When Ir2PdZn3 (No. 65) is calculated with PBEsol, the elastic Debye temperature is 342.7 K.
When CaLaPtCu (No. 38) is calculated with HSE12s, the computed band gap is 0.0 eV.
We ran BEEF-vdW on Hf2Si (No. 140) (-1.2% (001) biaxial strain) (remark: without LO-TO splitting) and found that its highest zone-center phonon is 355 cm-1.
When Mg3CdS4 (No. 215) is calculated with PBEsol, the volume is 23 Å³/atom.
We ran r²SCAN+rVV10 on SnSi3 (No. 44) (uniaxially strained by -0.8% along [001]) and found that its volume is 23 Å³/atom.
When NbPd6Sb (No. 123) is calculated with PBEsol, the elastic constant C33 is 280.7 GPa, the elastic constant C44 is 93.94 GPa, the Poisson's ratio (Hill average) is 0.339, the longitudinal speed of sound in a polycrystal is 5.018 km/s, the transverse speed of sound in a polycrystal is 2.479 km/s and the elastic Debye temperature is 332.7 K.
We ran r²SCAN on Sn4S7Se (No. 160) (under 1.5 GPa pressure) and found that its computed smallest direct gap is 1.250 eV.
When PtAu4 (I4/m) (+1.5% biaxial strain in the (100) plane) is calculated with vdW-DF3-opt2, the density of states within about 0.2 eV of the Fermi level is 0.332 states/eV per atom, the energy relative to the unstrained cell is 2.083 meV/atom and the mean in-plane stress, positive in tension is 1.298 GPa.
We ran PBEsol on KScS2 (R-3m) and found that its formation energy is -1.8 eV/atom.
When PbHfO3 (No. 11) is calculated with MS2 (remark: doubtful: it includes the strain energy of another functional's geometry), the formation energy is -2.7 eV/atom.
When SrPbMgO2ICl (No. 8) (at the lattice parameters of SrPbCdO2ICl) is calculated with HISS+SOC, the computed smallest direct gap is 4.045 eV.
When BaCaZnAs2 (No. 36) is calculated with PBEsol, the electron effective mass is 0.28 m_e.